AgScSrSeTe2 (space group Cmcm), neutral O_i center, vs. pure elements, 36 atoms/cell | MACE-MPA-0 (machine-learned potential) | formation enthalpy: -1.91 eV
MgPtSn (space group F-43m), neutral Mg interstitial, 24-atom cell, from the pure elements | DFT-r2SCAN | formation enthalpy: -0.18 eV
Zn2CdMgO4 (space group I-4), neutral Zn_Cd center, vs. pure elements, 32 atoms/cell | optB86b-vdW (remark: doubtful: it includes the strain energy of another functional's geometry) | formation enthalpy: -0.96 eV
V3C (space group Pmmn), neutral Va_V center (15-fold site), carbon-rich, 32 atoms/cell | PET-OMat-S (machine-learned potential) | formation enthalpy: 2.95 eV
Pd5Sn (space group Cmmm), neutral Sn-on-Pd antisite (site 1 of 3), 36-atom cell, Pd-rich | DFT-HSE06 (remark: doubtful: it includes the strain energy of another functional's geometry) | formation enthalpy: 2.32 eV
BaSb (space group P-62m), neutral Vac_Sb center (site 2 of 2), barium-rich, 36 atoms/cell | SG4 (remark: doubtful: it includes the strain energy of another functional's geometry) | formation enthalpy: -0.52 eV
AcOH (space group R-3m), neutral Ac interstitial, 24-atom cell, from the pure elements | DFT-PBEsol | formation enthalpy: 4.65 eV
Nb3CaO8 (space group Cm), neutral Vac_Nb center (site 2 of 3), vs. pure elements, 36 atoms/cell | DFT-HSE06 (remark: doubtful: it includes the strain energy of another functional's geometry) | formation enthalpy: 7.58 eV
SnCuSbSe3 (space group P21/m), neutral Sb_Se center (next to 3 Cu), vs. pure elements, 24 atoms/cell | DFT-r2SCAN | formation enthalpy: 1.33 eV
Ga4InTe7 (space group Pmn21), neutral Ga_Te center (site 4 of 4), vs. pure elements, 24 atoms/cell | DFT-HSE06 (remark: doubtful: it includes the strain energy of another functional's geometry) | formation enthalpy: 1.03 eV
Cr3Zr2Si (space group P63/mmc), neutral Vac_Zr center, vs. pure elements, 36 atoms/cell | SevenNet-0 (machine-learned potential) | formation enthalpy: 3.08 eV
IrGe2 (space group C2/m), neutral Ge vacancy (site 2 of 3), 36-atom cell, Ge-rich | DFT-r2SCAN | formation enthalpy: 1.69 eV
cubic CsCdCl3 (space group Pm-3m), neutral H interstitial, 35-atom cell, from the pure elements | r2SCAN+rVV10 | formation enthalpy: 2.14 eV
ZnCaBaTe3 (space group Cmcm), neutral Vac_Te center (5-fold site), vs. pure elements, 36 atoms/cell | DFT (LDA) (remark: doubtful: it includes the strain energy of another functional's geometry) | formation enthalpy: 3.09 eV
InPd9Mg2 (space group P4/mmm), neutral Vac_Mg center, vs. pure elements, 24 atoms/cell | r2SCAN+SOC (remark: doubtful: it includes the strain energy of another functional's geometry) | formation enthalpy: 3.24 eV
PbGe2Br6 (space group R-3m), neutral Ge_i center, vs. pure elements, 36 atoms/cell | r2SCAN+rVV10 | formation enthalpy: 2.43 eV